DFT results

## O5SbTa (I4mm, #107)
PET-OMat-S+D3(BJ) (machine-learned potential) results
lowest q = 0 optical phonon frequency ν_opt (minus sign if imaginary): -153.1 cm^-1

## W2HfSnSe8 (C2/m)
PET-MAD-S 1.6 (machine-learned potential) results
lowest q = 0 optical phonon frequency ν_opt (minus sign if imaginary): -134.9 cm^-1

## AlCGaO (P3m1, #156), +1.2% axial strain in the [0001] direction
MACE-MPA-0 (machine-learned potential) results
remark: doubtful: it relaxed to a cell whose proportions differ from the given one's by over 8%
lowest q = 0 optical phonon frequency ν_opt (minus sign if imaginary): 128.5 cm^-1

## MoNbSe4 (Cmmm, #65)
SevenNet-l3i5 (machine-learned potential) results
lowest q = 0 optical phonon frequency ν_opt (minus sign if imaginary): -84.34 cm^-1